formula & symmetry & method & remark & computed band-gap energy [eV] \\
\hline
K$_{2}$CmF$_{6}$ & Immm & DFT-HSE06 & - & 2.37 \\
MgMn$_{5}$O$_{9}$F & P1 & DFT-HSE06 & - & 2.96 \\
Tl$_{3}$TaSe$_{3}$S & R3m & r²SCAN+rVV10 & - & 2.33 \\
Y$_{2}$CSb & P6$_{3}$/mmc & DFT-r2SCAN & - & 0.00 \\
KLiSnF$_{6}$ & P$\bar{3}$1c & DFT-HSE06 & - & 8.06 \\
C$_{26}$H$_{24}$CuN$_{6}$O$_{6}$ & P$\bar{1}$ & DFT-HSE06 & - & 3.75 \\
Li3PaU2Se6 & C2/m & DFT-r2SCAN & - & 0.00 \\
Hg$_{3}$SnTe$_{2}$F$_{6}$ & P$\bar{3}$m1 & DFT-HSE06 & - & 3.34 \\
Cs$_{3}$IO$_{5}$ & Cmcm & DFT-r2SCAN & - & 2.80 \\
Ba2BiMnS5 & Cmc21 & DFT-HSE06 & - & 0.63 \\
Sm$_{2}$SiO$_{4}$Se & Pbcm & DFT-HSE06 & 4f levels left out & 3.66 \\
Hf$_{2}$V$_{4}$Al$_{3}$C$_{3}$ & C2/c & DFT-r2SCAN & - & 0.00 \\